Computed values

| Compound | System | Functional | Remark | Ratio of the proton's diffusivity to the deuteron's (at 100 °C) | Ratio of the proton's diffusivity to the deuteron's (at 200 °C) |
|---|---|---|---|---|---|
| H at an interstitial site in amorphous InGaZnO4 formed by cooling at 3 K/ps | structure 8, 168 atoms per cell | r2SCAN + transition-state theory | a learned potential made the glass; not checked against measurements | 1.0 | 1.0 |